DFT results

YAlN2 in P4/mmm / TPSS (remark: doubtful: it includes the strain energy of another functional's geometry) / energy of mixing from YN and AlN in the Fm-3m structure 476.6 meV/atom